Calculated properties

| Formula | Space group | Case | Theory | Remark | Result | experimental value |
|---|---|---|---|---|---|---|
| Ta3VW2N6 | Pmm2 | - | PET-OMAD-S (machine-learned potential) | - | G_Hill 196.1 GPa; E_VRH 492.2 GPa; Poisson's ratio νH in the Hill approximation 0.255; polycrystalline longitudinal elastic wave velocity vl 6.465 km s⁻¹; vt (polycrystal) 3.706 km s⁻¹; θD from the mean sound velocity 566.4 K | - |
| Ba2FeNbO6 | P4/mmm | - | SevenNet-l3i5 (machine-learned potential) | - | G_Hill 82.04 GPa; E_VRH 205.9 GPa; elastic tensor component C11 269.8 GPa; elastic tensor component C12 94.12 GPa; elastic tensor component C13 88.98 GPa; elastic tensor component C33 193.4 GPa | - |
| B2 CoAl | Pm-3m | - | PET-OMAD-S (machine-learned potential) | - | G_Hill 114.7 GPa; E_VRH 283.7 GPa; elastic tensor component C11 287.5 GPa; elastic tensor component C12 126.3 GPa; elastic tensor component C44 145.2 GPa; Poisson's ratio νH in the Hill approximation 0.237 | Young's modulus = 294 GPa (B2) |
| Co6HfSiGe5 | P6mm | - | PET-OMat-S (machine-learned potential) | - | G_Hill 97.52 GPa; E_VRH 247.1 GPa; elastic tensor component C11 299.3 GPa; elastic tensor component C12 98.21 GPa; elastic tensor component C13 96.23 GPa; elastic tensor component C33 431.1 GPa | - |
| 4H-Si | P63/mmc | - | r²SCAN | - | G_Hill 68.37 GPa; E_VRH 166.3 GPa; elastic tensor component C11 197.2 GPa; elastic tensor component C12 56.26 GPa; elastic tensor component C13 37.90 GPa | Si (Fd-3m): shear modulus = 67 GPa (polycrystal, 298 K), Young's modulus = 161 GPa (polycrystal, polysilicon) |
| orthorhombic BaCl2 | Pnma | - | PBE+D3(BJ) | - | G_Hill 12.50 GPa; E_VRH 33.19 GPa; total energy with respect to the P-62m structure -3.39 meV per atom; Poisson's ratio νH in the Hill approximation 0.328; polycrystalline longitudinal elastic wave velocity vl 3.500 km s⁻¹ | - |
| HfZr2VN4 | P4mm | - | MACE-MPA-0 (machine-learned potential) | - | G_Hill 116.6 GPa; E_VRH 302.5 GPa; elastic tensor component C11 420.3 GPa; elastic tensor component C12 184.8 GPa; elastic tensor component C13 153.1 GPa; elastic tensor component C33 419.5 GPa | - |
| Al3As2Sb | P3m1 | - | r²SCAN | - | G_Hill 39.74 GPa; E_VRH 99.65 GPa; elastic tensor component C11 126.6 GPa; elastic tensor component C12 39.98 GPa; elastic tensor component C13 33.79 GPa | - |
| NiPdSi2 | P2_1/m | - | MACE-MPA-0 (machine-learned potential) | - | G_Hill 66.45 GPa; E_VRH 174.9 GPa | - |
| WMoO6 | P21 | - | PET-MAD-S 1.6 (machine-learned potential) | doubtful: this method may have relaxed the cell to another structure than the given one | G_Hill 42.13 GPa; E_VRH 105.1 GPa; Poisson's ratio νH in the Hill approximation 0.248; polycrystalline longitudinal elastic wave velocity vl 4.695 km s⁻¹; vt (polycrystal) 2.719 km s⁻¹; θD from the mean sound velocity 375.6 K | - |
| Fe2PtNi9 | P4/mmm | - | PET-OMat-S (machine-learned potential) | - | G_Hill 91.03 GPa; E_VRH 234.8 GPa; elastic tensor component C11 259.9 GPa; elastic tensor component C12 149.2 GPa; elastic tensor component C13 149.0 GPa; elastic tensor component C33 262.2 GPa | - |
| Ta2Ti2CN | Pm | - | MACE-MPA-0 (machine-learned potential) | - | G_Hill 90.41 GPa; E_VRH 237.8 GPa; Poisson's ratio νH in the Hill approximation 0.315; polycrystalline longitudinal elastic wave velocity vl 5.736 km s⁻¹; vt (polycrystal) 2.981 km s⁻¹; θD from the mean sound velocity 420.7 K | - |
| ScIn2AlO6 | Cm | - | MACE-MPA-0 (machine-learned potential) | doubtful: it relaxed to a cell whose proportions differ from the given one's by over 8% | G_Hill 47.95 GPa; E_VRH 119.2 GPa; Poisson's ratio νH in the Hill approximation 0.243; polycrystalline longitudinal elastic wave velocity vl 5.271 km s⁻¹; vt (polycrystal) 3.071 km s⁻¹; θD from the mean sound velocity 431.5 K | - |
| WTa3N4 | P2/m | - | PET-OMat-S (machine-learned potential) | - | G_Hill 209.3 GPa; E_VRH 521.8 GPa | - |
| V4CN3 | Pm-3m | P = 7.5 GPa | PET-MAD-S 1.6 (machine-learned potential) | - | G_Hill 137.1 GPa; E_VRH 355.6 GPa; elastic tensor component C11 612.2 GPa; elastic tensor component C12 131.6 GPa; elastic tensor component C44 92.45 GPa; Poisson's ratio νH in the Hill approximation 0.297 | - |
| NaLaTi2O6 | P4/mmm | - | MACE-MPA-0+D3(BJ) (machine-learned potential) | - | G_Hill 98.24 GPa; E_VRH 252.6 GPa; elastic tensor component C11 349.7 GPa; elastic tensor component C12 101.6 GPa; elastic tensor component C13 132.3 GPa; elastic tensor component C33 333.3 GPa | - |
| zinc-blende SiGe | - | - | PET-MAD-S 1.6 (machine-learned potential) | - | G_Hill 47.42 GPa; E_VRH 118.3 GPa; total energy with respect to the Cm structure 7.82 meV per atom; Poisson's ratio νH in the Hill approximation 0.247; hardness (Vickers, empirical estimate) 7.161 GPa; polycrystalline longitudinal elastic wave velocity vl 6.013 km s⁻¹ | - |
| Ag3Cl2Br | Immm | - | revPBE | - | G_Hill 6.25 GPa; E_VRH 17.54 GPa; Poisson's ratio νH in the Hill approximation 0.403; polycrystalline longitudinal elastic wave velocity vl 2.698 km s⁻¹; vt (polycrystal) 1.087 km s⁻¹ | - |
| TaTe4 | P4/mcc | - | PBE | - | G_Hill 20.33 GPa; E_VRH 50.67 GPa; elastic tensor component C11 72.28 GPa; elastic tensor component C12 16.60 GPa; elastic tensor component C13 8.18 GPa; elastic tensor component C33 89.16 GPa | - |
| GeCSe4 | Cc | - | MACE-MPA-0 (machine-learned potential) | - | G_Hill 6.74 GPa; E_VRH 17.22 GPa; Poisson's ratio νH in the Hill approximation 0.277; polycrystalline longitudinal elastic wave velocity vl 2.376 km s⁻¹; vt (polycrystal) 1.320 km s⁻¹; θD from the mean sound velocity 143.0 K | - |
| CoIn2Ni | P4/mmm | - | MACE-MPA-0 (machine-learned potential) | - | G_Hill 47.24 GPa; E_VRH 125.5 GPa; elastic tensor component C11 202.8 GPa; elastic tensor component C12 58.84 GPa; elastic tensor component C13 104.5 GPa; elastic tensor component C33 159.5 GPa | - |
| Ni7Au | P4/mmm | - | SevenNet-l3i5 (machine-learned potential) | - | G_Hill 65.31 GPa; E_VRH 176.7 GPa; elastic tensor component C11 285.3 GPa; elastic tensor component C12 129.5 GPa; elastic tensor component C13 177.6 GPa; elastic tensor component C33 258.5 GPa | - |
| InGa2As2Sb | P3m1 | - | PBEsol | doubtful | G_Hill 29.52 GPa; E_VRH 75.21 GPa; elastic tensor component C11 97.06 GPa; elastic tensor component C12 34.77 GPa; elastic tensor component C13 29.80 GPa; elastic tensor component C33 116.9 GPa | - |
| MgCdHg2S4 | Pmm2 | - | PET-MAD-S 1.6 (machine-learned potential) | - | G_Hill 14.63 GPa; E_VRH 40.42 GPa; Poisson's ratio νH in the Hill approximation 0.381; polycrystalline longitudinal elastic wave velocity vl 3.713 km s⁻¹; vt (polycrystal) 1.628 km s⁻¹; θD from the mean sound velocity 187.1 K | - |